Crystal  Symmetry  Theory  Result
Li2Cd5O5  C2/m, No. 12  DFT-HSE06  theoretical band gap Eg 0.0 eV
Mg3MoN4  Pmn21, No. 31  r2SCAN shifted to the HSE06 gap  direct absorption onset at α = 1 μm⁻¹ 4.32 eV; theoretical E_onset − Eg 0.07 eV; direct absorption onset at α = 10 μm⁻¹ 4.39 eV; 589 nm absorption coefficient due to k-conserving transitions 0.00 per μm; photovoltaic efficiency limit of a 0.5 μm film from direct optical transitions 0.0 %